First-principles data

Formula  Symmetry  System  Method  Remark  Result  experiment
In<sub>4</sub>GeS<sub>3</sub>  No. 139  +1% uniaxial strain along [100]  DFT-LDA  -  D(E) averaged from about 0.2 eV below to about 0.2 eV above E<sub>F</sub> 0.256 states/eV per atom  -
ZrMg2Ga  I4/mmm  -  HSE  -  D(E) averaged from about 0.2 eV below to about 0.2 eV above E<sub>F</sub> 0.675 states/eV per atom; mean Fermi speed 4.525 10⁵ m/s; stiffness matrix element C11 94.83 GPa; stiffness matrix element C12 97.37 GPa; stiffness matrix element C13 32.48 GPa; stiffness matrix element C33 104.7 GPa  -
Cd<sub>2</sub>OTe  No. 122  +3% biaxial strain in the (001) plane, other dimensions held  optB88-vdW  -  D(E) averaged from about 0.2 eV below to about 0.2 eV above E<sub>F</sub> 0.166 states/eV per atom  -
ZrAu<sub>2</sub>Ga  No. 139  -  r²SCAN  -  D(E) averaged from about 0.2 eV below to about 0.2 eV above E<sub>F</sub> 0.422 states/eV per atom; mean Fermi speed 6.370 10⁵ m/s; isotropically averaged Drude plasma energy 5.357 eV; Drude plasma frequency for light polarized in the basal plane 4.953 eV; ω<sub>p</sub> ∥ c 6.084 eV; directionally averaged resistivity–mean free path product 12.00 10⁻¹⁶ Ω m²  -
PbNbO<sub>3</sub>  No. 221  on the lattice of BaNbO3  HSE  -  D(E) averaged from about 0.2 eV below to about 0.2 eV above E<sub>F</sub> 0.348 states/eV per atom  -
ZnPd<sub>2</sub>In  No. 225  -  GGA-PBEsol  -  D(E) averaged from about 0.2 eV below to about 0.2 eV above E<sub>F</sub> 0.368 states/eV per atom; mean Fermi speed 9.652 10⁵ m/s  -
Mg<sub>2</sub>ScPd<sub>3</sub>  No. 123  +1.5% uniaxial strain along [110]  r²SCAN  -  D(E) averaged from about 0.2 eV below to about 0.2 eV above E<sub>F</sub> 0.446 states/eV per atom; strain energy 1.662 meV atom⁻¹; σ (uniaxial, tension positive) 1.790 GPa  -
Ti4RuPd  P4/mmm  -1% biaxial strain in the (001) plane  GGA-PBEsol  doubtful: the average over energy may be far from the value at the Fermi level itself, and can even change the other way  D(E) averaged from about 0.2 eV below to about 0.2 eV above E<sub>F</sub> 0.680 states/eV per atom  -
L12 FePt<sub>3</sub>  -  -1.6% biaxial strain in the (001) plane  GGA-PBEsol  not the ground state  D(E) averaged from about 0.2 eV below to about 0.2 eV above E<sub>F</sub> 1.175 states/eV per atom; mean Fermi speed 3.079 10⁵ m/s; DOS spin polarization near E<sub>F</sub> -40.66 %; maximum site-projected spin moment 3.235 μ_B; strain energy 8.159 meV atom⁻¹; average of the two in-plane principal stresses (tension taken as positive) -5.815 GPa  unstrained FePt3 (Pm-3m): ordered moment = 3.3 μB (for Fe)
1T-TiTe<sub>2</sub>  -  on the lattice of TaTe2  r²SCAN+D3(BJ)  -  D(E) averaged from about 0.2 eV below to about 0.2 eV above E<sub>F</sub> 0.413 states/eV per atom; mean Fermi speed 4.353 10⁵ m/s  -
NiCu<sub>2</sub>Zn  No. 123  -  r²SCAN  -  D(E) averaged from about 0.2 eV below to about 0.2 eV above E<sub>F</sub> 0.264 states/eV per atom; mean Fermi speed 6.929 10⁵ m/s; isotropically averaged Drude plasma energy 5.975 eV; Drude plasma frequency for light polarized in the basal plane 6.599 eV; ω<sub>p</sub> ∥ c 4.473 eV; directionally averaged resistivity–mean free path product 11.38 10⁻¹⁶ Ω m²  -
rutile-type IrO<sub>2</sub>  -  -  SCAN+rVV10  -  D(E) averaged from about 0.2 eV below to about 0.2 eV above E<sub>F</sub> 0.470 states/eV per atom  -